Q: What does DFT (LDA) give for Ag₃Al₅ (010) (space group #8) (5.8 Å film) (remark: doubtful: it includes the strain energy of another functional's geometry)?
A: The surface energy per unit area is 1.14 J/m².

Task: estimate the DFT-HSE06 result for MnPdO₄ (space group #12) (remark: not the ground state).
Answer: theoretical Eg 2.63 eV

Task: estimate the DFT-PBEsol result for PtNiCu₃ (110) (space group #44) (8.4 Å film).
Answer: theoretical Eg 0.00 eV

Q: What does DFT-PBEsol give for a neutral Te vacancy (site 2 of 2) in Sc2Te3 (space group C2/m) (30-atom cell, Te-rich)?
A: The defect formation enthalpy ΔHf is 2.94 eV.

Task: estimate the DFT-PBEsol result for In on the Ta site (InTa) in Ta₂AlC MAX phase (1 in 16).
Answer: D(E) averaged from about 0.4 eV below to about 0.4 eV above EF 0.300 states/eV per atom

Task: estimate the DFT-PBEsol result for SrWO₄ (strontium tungsten oxide) (space group #15) (remark: doubtful: it relaxed to a cell whose proportions differ from the given one's by over 8%).
Answer: theoretical widest gap in the density of states around EF 4.439 eV and theoretical energy gap between occupied and unoccupied states 4.439 eV

Q: What does DFT-PBEsol give for the (010) surface of MgIn3Sn2 (space group Cmmm) (14.3 Å film)?
A: The electron work function is 4.18 eV.

Q: What does DFT-HSE06 give for Si on the As site (SiAs) (next to 2 Hf, 4 Pd and 1 Ti) in Hf₂TiPd₄As₄ (space group #6) (1 in 16)?
A: The theoretical energy gap between occupied and unoccupied states is 0.000 eV.